DFT results

With PBEsol, we obtain for the (11-20) surface of Co<sub>4</sub>Pd [R-3m, No. 166] (thickness t = 5.1 Å) a DOS near E<sub>F</sub> (about ±0.2 eV) of 1.030 states/eV per atom and a largest on-site spin moment of 1.944 μ_B.
With PBEsol, we obtain for a slab model of the (110) surface of CoCuNiTi (~8 Å thick, outermost Cu replaced by Ag) a DOS near E<sub>F</sub> (about ±0.2 eV) of 0.817 states/eV per atom, a spin polarization P close to the Fermi level of -21.58 % and a largest on-site spin moment of 0.455 μ_B.
Calculations on the (11-20) surface of RhCo3Pt [R3m] (5.2 Å film) with r²SCAN yield a DOS near E<sub>F</sub> (about ±0.2 eV) of 0.854 states/eV per atom, a spin polarization P close to the Fermi level of -51.19 % and a largest on-site spin moment of 2.153 μ_B.
Calculations on the (100) surface of Sc<sub>2</sub>Si<sub>3</sub> [Fdd2, No. 43] (thickness t = 6.7 Å) with MS1 yield a DOS near E<sub>F</sub> (about ±0.2 eV) of 0.439 states/eV per atom.
Calculations on the (001) surface of B<sub>2</sub>IrLa<sub>2</sub>N<sub>2</sub>Rh [P-4m2, No. 115] (thickness t = 22.5 Å) with rev-vdW-DF2 yield a DOS near E<sub>F</sub> (about ±0.2 eV) of 0.248 states/eV per atom.
With LDA, we obtain for NbSnTa [I4mm, No. 107] a DOS near E<sub>F</sub> (about ±0.2 eV) of 0.483 states/eV per atom and an average electron speed at the Fermi level of 4.461 10⁵ m/s.
Calculations on a slab model of the (110) surface of GeS<sub>4</sub>Sc<sub>5</sub> (film thickness ~12 Å, {210}-oriented with respect to the parent cubic axes, In in place of the outermost Sc) with HSEsol+SOC yield a DOS near E<sub>F</sub> (about ±0.2 eV) of 0.169 states/eV per atom.
With LDA, we obtain for the (10-10) surface of Nb2Co3Sn [P63/mmc] (4.3 Å film) a DOS near E<sub>F</sub> (about ±0.2 eV) of 1.660 states/eV per atom and a largest on-site spin moment of 0.858 μ_B.